hybrid DFT (HSE06) run on zinc-blende CdS in F-43m, Gd on Cd's site (remark: a further charge may be stable; this method missed its lab check) finished: highest stable defect charge state = 1 e, lower end of the stable charge-state range = 0.00 e
r²SCAN with HSE06 band edges run on ordered Sc₀.₁₂₅Al₀.₈₇₅N in No. 8, substitutional platinum impurity at the scandium site, ordered alloy (remark: the carriers may be the host's own; a charge may not be stable; a further charge may be stable) finished: highest stable defect charge state = 3 e
DD-RSH-CAM run on hafnium(IV) silicate in No. 141, substitutional carbon impurity at the hafnium site (remark: a further charge may be stable; the carriers may be the host's own; a charge may not be stable) finished: highest stable defect charge state = 4 e
DD-RSH-CAM run on ordered Hf₀.₅Zr₀.₅O₂ in No. 2, substitutional scandium impurity at the hafnium site, ordered alloy (remark: a further charge may be stable; this method missed its lab check) finished: highest stable defect charge state = 1 e, lower end of the stable charge-state range = -1 e
hybrid DFT (HSE06) run on ordered Ga₀.₇₅Al₀.₂₅P in No. 215, substitutional germanium impurity at the gallium site, ordered alloy (remark: this method missed its lab check) finished: highest stable defect charge state = 1 e, lower end of the stable charge-state range = 0.00 e
hybrid DFT (HSE06) run on ordered In₀.₅Al₀.₅P in No. 115, substitutional tellurium impurity at the phosphorus site (remark: a further charge may be stable; this method missed its lab check) finished: highest stable defect charge state = 1 e, lower end of the stable charge-state range = 0.00 e
DD-RSH-CAM run on ordered In₀.₂₅Al₀.₇₅P in No. 215, interstitial nitrogen, ordered alloy (remark: a lower state may be missing; a charge may not be stable; this method missed its lab check) finished: highest stable defect charge state = 2 e
r²SCAN+rVV10 with HSE06 band edges run on ordered AlSb₀.₇₅As₀.₂₅ in No. 215, interstitial magnesium, ordered alloy (remark: a further charge may be stable; a lower state may be missing) finished: highest stable defect charge state = 2 e
DD-RSH-CAM run on ordered Ga₀.₅Al₀.₅Sb in No. 115, substitutional cadmium impurity at the aluminum site, ordered alloy (remark: this method missed its lab check) finished: highest stable defect charge state = 0.00 e, lower end of the stable charge-state range = -1 e
DD-RSH-CAM run on rhombohedral Bi2Se3 in R-3m, interstitial N (remark: a lower state may be missing; a charge may not be stable; a further charge may be stable; this method missed its lab check) finished: highest stable defect charge state = 3 e, lower end of the stable charge-state range = -1 e
r²SCAN with HSE06 band edges run on GaAl3P4 in P-43m, Ta on Ga's site, an ordered alloy finished: highest stable defect charge state = 2 e, lower end of the stable charge-state range = 0.00 e
hybrid DFT (HSE06) run on luzonite Ga₀.₇₅Al₀.₂₅As, substitutional nickel impurity at the gallium site, ordered alloy (remark: this method missed its lab check) finished: highest stable defect charge state = 0.00 e
hybrid DFT (HSE06) run on ordered ZnSe₀.₂₅S₀.₇₅ in No. 215, substitutional platinum impurity at the zinc site, ordered alloy (remark: a further charge may be stable) finished: highest stable defect charge state = 1 e, lower end of the stable charge-state range = -2 e
hybrid DFT (HSE06) run on rhombohedral perovskite lanthanum aluminium oxide, substitutional germanium impurity at the aluminum site (remark: a lower state may be missing; a charge may not be stable; a further charge may be stable; this method missed its lab check) finished: highest stable defect charge state = 1 e, lower end of the stable charge-state range = -1 e
hybrid DFT (HSE06) run on rhombohedral barium metatitanate, substitutional cadmium impurity at the barium site (remark: a further charge may be stable) finished: highest stable defect charge state = 4 e, lower end of the stable charge-state range = 0.00 e
DD-RSH-CAM run on alpha-tellurium(IV) oxide, substitutional silver impurity at the tellurium site finished: highest stable defect charge state = 1 e, lower end of the stable charge-state range = -3 e
r²SCAN with HSE06 band edges run on silicon carbodiimide nitride in No. 41, substitutional beryllium impurity at the silicon site (remark: a further charge may be stable) finished: highest stable defect charge state = 0.00 e, lower end of the stable charge-state range = -2 e
hybrid DFT (HSE06) run on zinc-blende boron nitride, interstitial platinum (remark: a lower state may be missing; a further charge may be stable; this method missed its lab check) finished: highest stable defect charge state = 2 e
r²SCAN with HSE06 band edges run on red copper oxide in No. 224, substitutional iridium impurity at the copper site (remark: a charge may not be stable; a further charge may be stable) finished: highest stable defect charge state = 2 e, lower end of the stable charge-state range = -2 e
DD-RSH-CAM run on Pb2ZrTiO6 in R3m, vanadium (V, which isn't a vacancy) on Pb's site, on the 3a site with 9 O neighbours at a mean 2.77 Å (remark: a charge may not be stable; a further charge may be stable; this method missed its lab check) finished: highest stable defect charge state = 3 e, lower end of the stable charge-state range = -3 e
hybrid DFT (HSE06) run on InAl7N8 in Cm, Cd on Al's site, an ordered alloy, on the 2a site with 4 N neighbours at a mean 1.91 Å (remark: a further charge may be stable; not checked against measurements) finished: highest stable defect charge state = 1 e
DD-RSH-CAM run on As2Se3 in C2/m, interstitial Pd (remark: a lower state may be missing; a further charge may be stable; a charge may not be stable; this method missed its lab check) finished: highest stable defect charge state = 2 e
DD-RSH-CAM run on ordered Mg₀.₇₅Cd₀.₂₅Te in No. 215, substitutional bismuth impurity at the magnesium site, ordered alloy (remark: a charge may not be stable) finished: highest stable defect charge state = 2 e
DD-RSH-CAM run on rutile GeO2 in P42/mnm, interstitial Fe (remark: a lower state may be missing; a further charge may be stable; this method missed its lab check) finished: highest stable defect charge state = 3 e, lower end of the stable charge-state range = 0.00 e